Computed values

Calculations on one HF molecule in phosphosilicate glass (PSG) with P:Si = 1:8 (Si32P4O74 model) (at one cell's bottleneck, in a ring of 7 Si, 2 P and 9 O atoms, centred 2.3 Å from the nearest atom of the undisturbed glass, closest contact H to O 1.70 Å) with r²SCAN+rVV10 (remark: not checked against measurements; the glass is a bond-switching model) yield a permeation barrier (highest point on the lowest-barrier path through the glass, relative to the free gas) of -0.12 eV, a migration barrier from the lowest-energy site to the highest saddle point on the most favorable path through the glass of 0.62 eV and a zero-point energy correction to the permeation barrier of 0.08 eV.
Calculations on one H2O molecule in amorphous SiOₓ with x = 1.5 (modelled as Si44O66) (at one cell's bottleneck, in a ring of 6 Si and 6 O atoms, centred 2.13 Å from the nearest atom of the undisturbed glass, closest contact H to O 1.79 Å) with PBE0-D3(BJ) on r²SCAN+rVV10 geometries (remark: not checked against measurements; the glass is a bond-switching model) yield a permeation barrier (highest point on the lowest-barrier path through the glass, relative to the free gas) of 0.76 eV and a migration barrier from the lowest-energy site to the highest saddle point on the most favorable path through the glass of 1.33 eV.
Calculations on one CO molecule in hydrogenated amorphous carbon (a-C:H) with 36% H (modelled as C96H54) (at one cell's bottleneck, in a ring of 23 C atoms, centred 1.57 Å from the nearest atom of the undisturbed glass, closest contact O to H 2.06 Å) with PBE0-D3(BJ) on r²SCAN+rVV10 geometries (remark: not checked against measurements; the glass is a bond-switching model; for the intact gas, which may also react with the glass) yield a permeation barrier (highest point on the lowest-barrier path through the glass, relative to the free gas) of 1.64 eV and a migration barrier from the lowest-energy site to the highest saddle point on the most favorable path through the glass of 1.43 eV.
With r²SCAN+rVV10, we obtain for one Cl2 molecule in amorphous carbon-doped silicon oxide (SiCOH) with a methyl/Si molar ratio of two thirds (represented by Si27C18O45H54) (at one cell's bottleneck, centred 1.84 Å from the nearest atom of the undisturbed glass, closest contact Cl to H 2.53 Å) (remark: not checked against measurements; the glass is a bond-switching model; for the intact gas, which may also react with the glass; a lower path may be missing) a permeation barrier (highest point on the lowest-barrier path through the glass, relative to the free gas) of 0.33 eV, a migration barrier from the lowest-energy site to the highest saddle point on the most favorable path through the glass of 0.78 eV and a zero-point energy correction to the permeation barrier of 0.03 eV.
With r²SCAN on r²SCAN+rVV10 geometries, we obtain for one He atom in CH2-bridged OSG (SiCOH) with CH2 at 25% of the bridging sites (modeled as Si32C16O48H32) (at one cell's bottleneck, in a ring of 8 Si, 2 C and 6 O atoms, centred 2.17 Å from the nearest atom of the undisturbed glass, closest contact He to H 2.20 Å) (remark: not checked against measurements; the glass is a bond-switching model) a permeation barrier (highest point on the lowest-barrier path through the glass, relative to the free gas) of 0.24 eV and a migration barrier from the lowest-energy site to the highest saddle point on the most favorable path through the glass of 0.25 eV.
Calculations on one Kr atom in amorphous silicon oxyfluoride (SiOF) whose F atomic fraction is 7% (represented by Si36F8O68) (at one cell's bottleneck, in a ring of 8 Si and 8 O atoms, centred 2.41 Å from the nearest atom of the undisturbed glass, closest contact Kr to O 2.83 Å) with rev-vdW-DF2 on r²SCAN+rVV10 geometries (remark: not checked against measurements; the glass is a bond-switching model) yield a permeation barrier (highest point on the lowest-barrier path through the glass, relative to the free gas) of 0.79 eV and a migration barrier from the lowest-energy site to the highest saddle point on the most favorable path through the glass of 1.07 eV.
With r²SCAN+rVV10, we obtain for one HF molecule in amorphous SiO2 (low density) (at one cell's bottleneck, centred 2.9 Å from the nearest atom of the undisturbed glass, closest contact H to O 2.25 Å) (remark: not checked against measurements; the glass is a bond-switching model; a lower path may be missing) a permeation barrier (highest point on the lowest-barrier path through the glass, relative to the free gas) of -0.24 eV, a migration barrier from the lowest-energy site to the highest saddle point on the most favorable path through the glass of 0.24 eV and a zero-point energy correction to the permeation barrier of 0.03 eV.
With r²SCAN+rVV10, we obtain for one NH3 molecule in amorphous SiO2 with one OH group to six Si (modelled as Si36O75H6) (at one cell's bottleneck, in a ring of 10 Si and 10 O atoms, centred 2.37 Å from the nearest atom of the undisturbed glass, closest contact H to O 1.88 Å) (remark: not checked against measurements; the glass is a bond-switching model; a lower path may be missing) a permeation barrier (highest point on the lowest-barrier path through the glass, relative to the free gas) of 0.19 eV, a migration barrier from the lowest-energy site to the highest saddle point on the most favorable path through the glass of 0.93 eV and a zero-point energy correction to the permeation barrier of 0.10 eV.
Calculations on one Cl2 molecule in organosilicate glass (SiCOH) with CH3/Si = 1/3 (Si30C10O55H30 model) (at one cell's bottleneck, centred 1.52 Å from the nearest atom of the undisturbed glass, closest contact Cl to H 2.46 Å) with rev-vdW-DF2 on r²SCAN+rVV10 geometries (remark: not checked against measurements; the glass is a bond-switching model; a lower path may be missing) yield a permeation barrier (highest point on the lowest-barrier path through the glass, relative to the free gas) of 0.52 eV and a migration barrier from the lowest-energy site to the highest saddle point on the most favorable path through the glass of 0.98 eV.
Calculations on one CH4 molecule in amorphous Si4O5N2 (at one cell's bottleneck, in a ring of 6 Si, 1 N and 5 O atoms, centred 1.97 Å from the nearest atom of the undisturbed glass, closest contact H to N 2.04 Å) with r²SCAN on r²SCAN+rVV10 geometries (remark: not checked against measurements; a learned potential made the glass) yield a permeation barrier (highest point on the lowest-barrier path through the glass, relative to the free gas) of 3.13 eV and a migration barrier from the lowest-energy site to the highest saddle point on the most favorable path through the glass of 3.17 eV.
Calculations on one triplet O2 molecule in a-Si:H with C_H = 10 at.% (simulation cell: H12Si108) with PBE0-D3(BJ) on r²SCAN+rVV10 geometries (remark: not checked against measurements; a learned potential made the glass; the search can miss sites where the gas takes an electron or reacts; for the intact gas, which may also react with the glass; may be too low, as a cell with no path isn't counted; in some cells the gas reacts beyond the saddle, or another electronic state may be lower) yield a barrier to permeation (highest point of the easiest path through the glass, relative to the free gas, median from one cell) of 1.39 eV and a barrier to diffusion (highest point of the easiest path through the glass, relative to the lowest site, median from one cell) of 1.29 eV.
Calculations on one H2O molecule in amorphous Si2N2O (at one cell's bottleneck, centred 1.94 Å from the nearest atom of the undisturbed glass, closest contact H to O 1.62 Å) with r²SCAN+rVV10 (remark: not checked against measurements; a learned potential made the glass; for the intact gas, which may also react with the glass; the gas reacts beyond the saddle) yield a permeation barrier (highest point on the lowest-barrier path through the glass, relative to the free gas) of 2.29 eV, a migration barrier from the lowest-energy site to the highest saddle point on the most favorable path through the glass of 3.02 eV and a zero-point energy correction to the permeation barrier of 0.15 eV.